DD-PBE0 on HSE06 geometries predicts that a lutetium substitutional on hafnium neighboring a niobium substitutional on hafnium (LuHf–NbHf) in monoclinic hafnium oxide (charge +1, spin 1/2, about C1 symmetry, nucleus: Hf with 7 O at 2.06 to 2.18 Å, 2.16 Å from the atom with the most spin) (remark: the isotropic part lacks core polarization) has an isotropic ¹⁷⁷Hf hyperfine coupling a of -16.4 MHz and an axial ¹⁷⁷Hf hyperfine coupling b (A∥ = a + 2b) of -0.69 MHz.